First-principles data

crystal	method	remark	energy change on segregation from the lowest-energy site in bulk Rh (negative if energetically favourable) [eV]
Cu grain-boundary diffusion in fcc Rh along the Σ5 (210)[001] symmetric tilt boundary	RPBE	the same calculation in r2SCAN missed its lab check	-0.19